## InGaZnO4 (amorphous, low density, 5.24 g/cm³), Ga atom (bonded to 4 O at 1.79 to 1.91 Å), non-defective cell, melt-quench realization 7
LAK on r²SCAN geometries results
remark: such values missed their lab check; a learned potential made the glass
⁷¹Ga quadrupolar coupling constant C_Q: -23.7 MHz